orthorhombic Hf$_3$TiPt$_6$Ni$_6$ (Fmm2) | DFT-r2SCAN | formation energy referenced to the Pmmm phases of Ti$_2$Pt$_3$Ni$_3$ and Hf$_2$Pt$_3$Ni$_3$: 5.499 meV/atom